DFT results

At the WC level, Rb3ClBr2 (space group #164) shows a mean electron mass of 0.40 electron masses.

At the DFT-r2SCAN level, LuYCsF7 (space group #38) shows a mean electron mass of 0.55 electron masses.

At the r2SCAN+D3(BJ) level, Hf2TiSe4S2 (space group C2/m) (remark: doubtful) shows a mean electron mass of 0.53 electron masses.

According to rev-vdW-DF2, KIBr2 (space group #194) has a mean electron mass of 0.59 electron masses.

At the mTASK level, NaSrTeI (space group R3m) shows a mean electron mass of 0.55 electron masses.

According to AM05, AlCd2AuS4 (space group #121) has a mean electron mass of 0.13 electron masses.

At the r2SCAN+D3(BJ)+SOC level, Ca3SbIBr2 (space group #123) shows a mean electron mass of 0.34 electron masses.

At the DFT-PBEsol level, MgLi2Cl2Br2 (space group #65) shows a mean electron mass of 0.33 electron masses.

At the vdW-DF-C09 level, WPtCaO6 (space group #149) shows a mean electron mass of 3.31 electron masses.

At the DFT-r2SCAN level, Ga4AlP4As (space group Imm2) (remark: doubtful) shows a mean electron mass of 0.33 electron masses.

According to DFT-r2SCAN, BiSc2SbO8 (space group #65) has a mean electron mass of 0.31 electron masses.

According to BEEF-vdW, TaBaN3 (space group #63) (remark: doubtful) has a mean electron mass of 0.57 electron masses.

According to r2SCAN+D3(BJ)-ATM, ordered Mg0.25Zn0.75S0.25Te0.75 (space group #160) has a mean electron mass of 0.16 electron masses.

At the DFT (LDA) level, AgSrAsO4 (space group #63) shows a mean electron mass of 0.35 electron masses.

At the SCAN+rVV10 level, ordered InSeBr0.5I0.5 (space group #8) shows a mean electron mass of 0.20 electron masses.

At the DFT-PBEsol level, PtPdRb4H4 (space group #65) shows a mean electron mass of 0.32 electron masses.

According to DFT-PBEsol, ZnRbP (space group #194) has a mean electron mass of 0.14 electron masses.

At the DFT-r2SCAN level, In2ScYN4 (space group #111) shows a mean electron mass of 0.26 electron masses.

At the rVV10 level, ordered InSiTe1.5S1.5 (space group #8) shows a mean electron mass of 0.11 electron masses.

At the DFT-r2SCAN level, Zn3Pb3Se5Te (space group #156) shows a mean electron mass of 0.84 electron masses.

According to r2SCAN+D3(BJ), HfTiO6 (space group Pm) (remark: doubtful) has a mean electron mass of 3.29 electron masses.

At the DFT-r2SCAN level, LaPbS2Cl (space group P21/m) shows a mean electron mass of 0.59 electron masses.

According to PBEsol+D3(BJ), Na7LiO4 (space group P-43m) has a mean electron mass of 0.38 electron masses.

According to DFT (LDA), HfBa2S2Se2 (space group #139) has a mean electron mass of 0.23 electron masses.